Calculated properties

| Compound | Symmetry | System | Method | Remark | Formation energy [eV] |
|---|---|---|---|---|---|
| willemite-II Si₃N₄ | - | neutral native nitrogen interstitial, 28-atom cell, Si-rich | DFT (PBE) | doubtful: it includes the strain energy of another functional's geometry | 6.91 |
| ordered BiBr₀.₅I₂.₅ | Cm, #8 | neutral native bromine interstitial, 24-atom cell, from the pure elements | r²SCAN+D3(BJ) | doubtful: it includes the strain energy of another functional's geometry | 0.65 |
| NbTiZrN₃ | Imm2, #44 | neutral zirconium-on-titanium antisite, 30-atom cell, from the pure elements | DFT (PBEsol) | - | -0.02 |
| Sn₃S₅Se | P3m1, #156 | neutral native tin interstitial, 36-atom cell, from the pure elements | SevenNet-l3i5+D3(BJ) (machine-learned potential) | - | 0.32 |
| ZnAl6SiN8 | Pm | neutral Al interstitial, 32-atom cell, from the pure elements | r2SCAN meta-GGA | doubtful | 7.76 |
| SnSi₅Ge₆ | P3m1, #156 | neutral interstitial oxygen, 36-atom cell, from the pure elements | SevenNet-0 (machine-learned potential) | - | -2.03 |
| TaGaSr₂O₆ | I4/m, #87 | neutral oxygen vacancy (6-fold site), 30-atom cell, from the pure elements | WC | doubtful: it includes the strain energy of another functional's geometry | 5.79 |
| InGa3Se4 | P3m1 | neutral In interstitial, 32-atom cell, from the pure elements | PBE+D3(BJ) | - | 1.96 |
| zeta′-SnAu₅ | - | neutral gold vacancy (next to 9 Au and 3 Sn), 24-atom cell, Au-rich | PET-OMat-S (machine-learned potential) | - | 0.17 |
| Al2PAs | R3m | neutral P vacancy, 28-atom cell, from the pure elements | PBE+D3(BJ) | doubtful: it includes the strain energy of another functional's geometry | 4.47 |
| SnPtS2Se2 | P3m1 | neutral O interstitial, 24-atom cell, from the pure elements | vdW-DF-cx | doubtful: it includes the strain energy of another functional's geometry | -0.93 |
| InGaAl2O6 | R3 | neutral Ga-on-Al antisite (site 2 of 2), 40-atom cell, from the pure elements | DFT (PBE) | - | 3.02 |